DFT-r2SCAN run on MnAg8 [I4/mmm, No. 139] finished: net magnetic moment μ = 0.50 μ_B/atom
DFT-HSE06 run on CrCu8 [I4/mmm], (001) surface, 7.3 Å film finished: net magnetic moment μ = 0.52 μ_B/atom
DFT-PBEsol run on CoIn5 [I4/mcm], (100) surface, 3.5 Å film (remark: doubtful) finished: net magnetic moment μ = 0.14 μ_B/atom
HISS run on TaVSn2Se8 [P-1, No. 2] finished: net magnetic moment μ = 0.17 μ_B/atom
DFT-HSE06 run on ScInGaCrO6 [R3] finished: net magnetic moment μ = 0.30 μ_B/atom
DFT-r2SCAN run on MnPd3Au2Ni6 [Pmm2] finished: net magnetic moment μ = 0.75 μ_B/atom
DFT-r2SCAN run on Mn3GeC [I4/mcm] finished: net magnetic moment μ = 1.51 μ_B/atom
HISS run on Mg3VRh4 [P4/mmm, No. 123] finished: net magnetic moment μ = 0.19 μ_B/atom
r2SCAN+rVV10 run on Mn3Ru2CoAs3 (010) [Amm2, No. 38], 22.0 Å film finished: net magnetic moment μ = 1.43 μ_B/atom
optPBE-vdW run on PtNi5 (110) [P4/mmm, No. 123], 5.5 Å film finished: net magnetic moment μ = 0.61 μ_B/atom
DFT-r2SCAN run on BaVNiAs2 (100) [I-4m2, No. 119], 5.9 Å film finished: net magnetic moment μ = 0.34 μ_B/atom
DFT-PBEsol run on MnFe2MgN [P4/mmm, No. 123] finished: net magnetic moment μ = 0.79 μ_B/atom
DFT-r2SCAN run on IrNiO4, film, in (010) orientation,, about 12 Å thick ({110} on the underlying tetragonal axes), with C for the outermost O (remark: doubtful: the cell isn't fully relaxed) finished: net magnetic moment μ = 0.31 μ_B/atom
TM run on Ti4CrWGa4 [P4/m, No. 83] finished: net magnetic moment μ = 0.24 μ_B/atom
DFT (LDA) run on β-FeB finished: net magnetic moment μ = 0.55 μ_B/atom; vs expt.: saturation moment per atom = 0.56 μB (FeB type, bulk magnetic measurements)
r2SCAN+rVV10 run on IrRh2CoAl4 (10-10) [R-3m, No. 166], 3.6 Å film finished: net magnetic moment μ = 0.21 μ_B/atom
HISS run on Ca2ScOsO6 (010) [P2_1/c, No. 14], 11.2 Å film (remark: not the ground state) finished: net magnetic moment μ = 0.30 μ_B/atom
DFT-PBEsol run on CrRh4, film, in (110) orientation,, about 13 Å thick ({210} on the underlying cubic axes) finished: net magnetic moment μ = 0.24 μ_B/atom
BLYP run on MnRh2Sb [I4/mmm, No. 139] finished: net magnetic moment μ = 1.06 μ_B/atom
DFT-r2SCAN run on Co3Cu4 [I4mm, No. 107] finished: net magnetic moment μ = 0.79 μ_B/atom
DFT-PBEsol run on Mn2HfWO8 [Cmmm], (010) surface, 7.0 Å film (remark: not the ground state) finished: net magnetic moment μ = 0.67 μ_B/atom
DFT-PBEsol run on CoCu4 [R-3m, No. 166] finished: net magnetic moment μ = 0.30 μ_B/atom
DFT-PBEsol run on ZrTiSn (100) [I4/mmm, No. 139], 7.9 Å film (remark: doubtful) finished: net magnetic moment μ = 0.30 μ_B/atom
DFT-HSE06 run on CdNiF4, film, in (010) orientation,, about 10 Å thick ({110} on the underlying tetragonal axes) finished: net magnetic moment μ = 0.33 μ_B/atom